{"formula": "LiCrGeO4", "sg": "#91", "xc": "r2SCAN meta-GGA", "bulk modulus B_0 [GPa]": 149}
{"formula": "Sc3Cu4Ge4", "sg": "#71", "xc": "r2SCAN meta-GGA", "magnetic moment per atom [Bohr magnetons per atom]": 0.0}
{"formula": "Cd3SeS2", "sg": "#43", "xc": "r²SCAN's bands fitted to HSE06's (with spin-orbit coupling)", "energy gap E_g of the band structure used, at the HSE06+SOC level [eV]": 1.83}
{"formula": "Ag2CuTaTe4", "sg": "P-42m", "case": "(211) surface", "xc": "r2SCAN meta-GGA", "remark": "may be polar", "surface energy per unit area [J m⁻²]": 0.5}
{"formula": "LiSrTa2O6F (011) surface", "sg": "#74", "xc": "r2SCAN meta-GGA", "remark": "may be polar", "surface energy per unit area [J m⁻²]": 2.2}
{"formula": "ScNb4C4", "sg": "I4/m", "xc": "phonons alone in r²SCAN, at 300 K", "electron mean free path λ at 300 K (r2SCAN, with any SOC correction) [nm]": 14.7, "phonon-limited electrical resistivity at 300 K (r2SCAN, including any spin-orbit correction) [μΩ cm]": 14.86}
{"formula": "Sr2Mg(BO3)2", "sg": "C2/m", "xc": "r²SCAN+rVV10", "bulk modulus B_0 [GPa]": 114}
{"formula": "half-Heusler LiMgBi", "sg": "#216", "xc": "r2SCAN meta-GGA", "ρ_calc [g/cm3]": 5.13, "energy above the convex hull of competing phases [meV/atom]": -80, "crystal binding energy relative to isolated atoms [eV per atom]": 2.40}
{"formula": "BeSnP2", "sg": "I-42d", "xc": "r²SCAN+rVV10", "κ_L along a at 300 K (BTE, r2SCAN) [W m-1 K-1]": 36.59, "κ_lat,b (300 K, BTE, r2SCAN) [W m-1 K-1]": 36.59, "κ_L,c(300 K) from DFT (r2SCAN) + phonon BTE [W m-1 K-1]": 32.68, "cutoff MFP giving half of the total lattice thermal conductivity at 300 K by the BTE with the r2SCAN meta-GGA [nm]": 415.6, "κ_L (avg., isotopically pure, 300 K, r2SCAN-BTE) [W m-1 K-1]": 41.66, "fractional four-phonon contribution to the inverse lifetime of heat-carrying phonons at 300 K from Boltzmann transport theory at the r2SCAN level [%]": 6.5}
{"formula": "CuCdAlTe3", "sg": "#8", "xc": "Boltzmann equation in r²SCAN", "lattice thermal conductivity anisotropy ratio κ_max/κ_min at 300 K (BTE, r2SCAN)": 1.28, "smallest principal value of the lattice thermal conductivity tensor at 300 K from the Boltzmann transport equation with r²SCAN [W m-1 K-1]": 4.89, "mean phonon Γ/ω (r2SCAN, 300 K) [%]": 1.5, "mean κ_lat at T = 300 K obtained by solving the phonon Boltzmann equation with r2SCAN force constants [W m-1 K-1]": 5.42}
{"formula": "Sn2SiS6", "sg": "C2/c", "xc": "r²SCAN+rVV10", "bulk modulus B_0 [GPa]": 17}
{"formula": "stannite CuZn2GaSe4", "sg": "#121", "xc": "Boltzmann equation in r²SCAN", "Wigner coherence term as a fraction of the total lattice thermal conductivity at 300 K (r2SCAN, Boltzmann transport) [%]": 1.86, "lattice thermal conductivity anisotropy ratio κ_max/κ_min at 300 K (BTE, r2SCAN)": 1.09, "smallest principal value of the lattice thermal conductivity tensor at 300 K from the Boltzmann transport equation with r²SCAN [W m-1 K-1]": 9.13, "mean phonon Γ/ω at 300 K (r2SCAN BTE) [%]": 1.37, "mean κ_lat at T = 300 K obtained by solving the phonon Boltzmann equation with r2SCAN force constants [W m-1 K-1]": 9.40}
{"formula": "VMnB3", "sg": "#63", "xc": "r2SCAN meta-GGA", "ratio of the second-largest to the largest principal plasma energy": 0.82, "solar absorptivity of a planar surface [%]": 42, "visible light transmittance of a film 10 nm thick [%]": 21, "plasmonic figure of merit −ε′/ε″ at 633 nm": 0.00, "reflectance R at λ = 633 nm [%]": 56, "633 nm reflectivity contrast between light polarizations [points]": 4}
{"formula": "wurtzite BeO", "xc": "PBEsol, with HSE06's band energies", "hole weighted mobility μ_w [cm²/(V s)]": 270, "μ_h ⊥ c (tetragonal, trigonal or hexagonal) [cm²/(V s)]": 56}
{"formula": "Ti2GeN", "sg": "#194", "xc": "GGA-PBEsol", "bulk modulus B_0 [GPa]": 183}
{"formula": "Ca4ZrN4", "sg": "#2", "xc": "DD-r²SCANH with spin-orbit coupling", "E_g^dir − E_g (DD-r2SCANH) [eV]": 0.09}
{"formula": "MgZnTeS", "sg": "R3m", "xc": "r²SCAN+rVV10", "κ_L along a at 300 K (BTE, r2SCAN) [W m-1 K-1]": 17.44, "κ_lat,b (300 K, BTE, r2SCAN) [W m-1 K-1]": 17.44, "κ_L,c(300 K) from DFT (r2SCAN) + phonon BTE [W m-1 K-1]": 11.46, "cutoff MFP giving half of the total lattice thermal conductivity at 300 K by the BTE with the r2SCAN meta-GGA [nm]": 86.5, "κ_L (avg., isotopically pure, 300 K, r2SCAN-BTE) [W m-1 K-1]": 16.27, "fractional four-phonon contribution to the inverse lifetime of heat-carrying phonons at 300 K from Boltzmann transport theory at the r2SCAN level [%]": 15.0}
{"formula": "KZn2(BO3)Br2", "sg": "R32", "xc": "Boltzmann equation in r²SCAN", "Wigner coherence term as a fraction of the total lattice thermal conductivity at 300 K (r2SCAN, Boltzmann transport) [%]": 15.00, "lattice thermal conductivity anisotropy ratio κ_max/κ_min at 300 K (BTE, r2SCAN)": 1.91, "smallest principal value of the lattice thermal conductivity tensor at 300 K from the Boltzmann transport equation with r²SCAN [W m-1 K-1]": 0.68, "mean phonon Γ/ω at 300 K (r2SCAN BTE) [%]": 4.40, "orientationally averaged κ_lat at 300 K from r2SCAN [W m-1 K-1]": 1.09}
{"formula": "Li4Mn3Fe3Sb2O16", "sg": "#1", "xc": "r²SCAN+U", "elastic shear modulus [GPa]": 73, "Young's modulus of elasticity [GPa]": 188}
{"formula": "CaW2B6", "sg": "#71", "xc": "GGA-PBEsol", "ρ_calc [g/cm3]": 8.49, "energy above the convex hull of competing phases [meV/atom]": 27, "N(E_F) [per eV per atom]": 0.30}
{"formula": "YbPb", "sg": "P4/mmm", "xc": "r2SCAN meta-GGA", "elastic shear modulus [GPa]": 23, "Young's modulus of elasticity [GPa]": 58}
{"formula": "MgAg2Cd", "sg": "#225", "xc": "isotropic Eliashberg theory in r²SCAN", "superconducting critical temperature T_c (isotropic Migdal–Eliashberg, r2SCAN, with any spin–orbit coupling correction) [K]": 0.0}
{"formula": "wurtzite-derived Mg2PN3", "xc": "r²SCAN's harmonic phonons, and in part a learned potential's expansion of a structure that it relaxed and DFT didn't", "ΔE_g(ZPR) with r²SCAN phonons [meV]": -499, "E_g(300 K) − E_g(static) with r2SCAN phonons [meV]": -605, "rate of band-gap change with temperature around 300 K, using r2SCAN lattice dynamics [meV/K]": -0.692}
{"formula": "La4Bi2O", "sg": "I4/mmm", "xc": "r2SCAN meta-GGA", "width of the photon-energy interval showing hyperbolic behaviour [eV]": 0.00, "CIE 1976 a,b chroma": 2, "L* value": 66, "color coordinate a*": 1, "CIELAB b*": 2, "lowest of the three principal plasma energies [eV]": 1.87}